Computed values

WSe2 (0001) with a Cu2CdGeSe4 (001) overlayer
functional: r2SCAN+rVV10
work of separation: 0.332 J/m²
shortest distance across: 2.65 Å
interface dipole: 0.355 eV

MoO3 (100) with a GaSb (100) overlayer
functional: r2SCAN+rVV10
work of separation: 0.491 J/m²
shortest distance across: 1.94 Å
interface dipole: -2.18 eV